Computed values

Ir$_{4}$NiW$_{5}$ [P2$_{1}$/m] | r2SCAN, with independent particles | film's extinction coefficient k at 365 nm: 3.43 | film's refractive index n at 365 nm: 3.87